{"formula": "rhombohedral Bi2Se3", "sg": "R-3m", "case": "As substituting for Se (3-fold site), 4.76% As", "xc": "PBE+D3(BJ)", "remark": "doubtful: the moment doesn't fit the electron count, so bands are partly filled on this k-mesh", "total spin moment ms of the cell [μB]": 0.508, "highest spin magnetic moment among all atomic sites [μB]": 0.066}
{"formula": "2H-SnS2", "sg": "P-3m1", "case": "N substituting for S, under +1.6% of biaxial strain in the (0001) plane, 1 in 18", "xc": "PBE+D3(BJ)", "total spin moment ms of the cell [μB]": 1, "highest spin magnetic moment among all atomic sites [μB]": 0.624}
{"formula": "wurtzite zinc oxide", "case": "N(O), 1 out of 18", "xc": "PBEsol", "total spin moment ms of the cell [μB]": 0.932, "highest spin magnetic moment among all atomic sites [μB]": 0.264}
{"formula": "trigonal Mo₂Se₃Te", "sg": "P3̄m1", "case": "Sb(Te), 1 out of 6", "xc": "PBE+D3(BJ)", "remark": "doubtful", "total spin moment ms of the cell [μB]": 0.375, "highest spin magnetic moment among all atomic sites [μB]": 0.061}
{"formula": "rhombohedral Mg₄CdS₅", "sg": "R3m", "case": "I(S) (site 1 of 5), dopant: I, 6.67%", "xc": "B3LYP", "remark": "doubtful", "total spin moment ms of the cell [μB]": 0.494, "highest spin magnetic moment among all atomic sites [μB]": 0.017}
{"formula": "orthorhombic SnSiO₄", "sg": "Cmmm", "case": "N(O) (3-fold site), 1 out of 16", "xc": "mBJ", "total spin moment ms of the cell [μB]": 1, "highest spin magnetic moment among all atomic sites [μB]": 0.633}
{"formula": "trigonal MgHgZn₂S₄", "sg": "P3m1", "case": "Sb(S) (next to 3 Hg and 1 Zn), 1 out of 16", "xc": "PBE", "remark": "doubtful: the moment doesn't fit the electron count, so bands are partly filled on this k-mesh", "total spin moment ms of the cell [μB]": 0.558, "highest spin magnetic moment among all atomic sites [μB]": 0.106}
{"formula": "zinc-blende cadmium telluride", "case": "Sb(Te), 1 out of 16", "xc": "PBE", "remark": "doubtful", "total spin moment ms of the cell [μB]": 0.154, "highest spin magnetic moment among all atomic sites [μB]": 0.018}
{"formula": "GaAl5N6", "sg": "P31m", "case": "C substituting for N (site 2 of 3), 16.7% C", "xc": "WC", "total spin moment ms of the cell [μB]": 0.999, "highest spin magnetic moment among all atomic sites [μB]": 0.306}
{"formula": "monoclinic aluminum carbide", "sg": "C2/m", "case": "V(Al)⁰ (site 2 of 2), 28-atom simulation cell, +1.2% equibiaxial strain parallel to (112̄0)", "xc": "PBEsol", "remark": "doubtful", "total spin moment ms of the cell [μB]": 0.207, "highest spin magnetic moment among all atomic sites [μB]": 0.078}
{"formula": "rhombohedral ReAg₂Cl₆", "sg": "R3̄", "case": "V(Re)⁰, simulation box of 36 atoms", "xc": "HSE06", "remark": "not the ground state", "total spin moment ms of the cell [μB]": 5, "highest spin magnetic moment among all atomic sites [μB]": 1.963}
{"formula": "rhombohedral AlGaO₃", "sg": "R3c", "case": "V(Al)⁰, simulation box of 40 atoms", "xc": "PBE+D3(BJ)", "total spin moment ms of the cell [μB]": 2.999, "highest spin magnetic moment among all atomic sites [μB]": 0.367}